Calculated properties

Q: What does r2SCAN give for Re$_4$IrAl$_2$ in I4/mmm, tetragonal?
A: The enthalpy of formation is -0.36 eV/atom.

Q: What does r2SCAN+D4 give for Li$_4$ThTe$_4$ in P$\bar{3}$m1, trigonal?
A: The enthalpy of formation is -1.20 eV/atom.

Q: What does HSE06 give for K6NaGeVO8 in P-1?
A: The enthalpy of formation is -1.92 eV/atom.

Q: What does r2SCAN give for Y$_2$O$_2$S in Immm, orthorhombic?
A: The enthalpy of formation is -3.44 eV/atom.